Computed values

tetragonal (P4mm) PbTiO3(001) sandwiched between RuO2-terminated SrRuO3(001) electrodes under short-circuit conditions, 17 cation planes thick, ending in PbO, cubic perovskite SrRuO3 strained to fit the film, abrupt single-domain model, with La in place of all the outermost cations at its top interface, polarized away from the top interface, at the interface that the polarization points toward by r2SCAN+rVV10 (remark: not checked against measurements) → areal density of contacts from the film's O to the electrode's Ru 6.6 per nm², shortest length of contacts from the film's O to the electrode's Ru 2.13 Å, mean length of contacts from the film's O to the electrode's Ru 2.13 Å, areal density of contacts from the film's Pb to the electrode's O 26.6 per nm², shortest length of contacts from the film's Pb to the electrode's O 2.53 Å, mean length of contacts from the film's Pb to the electrode's O 2.53 Å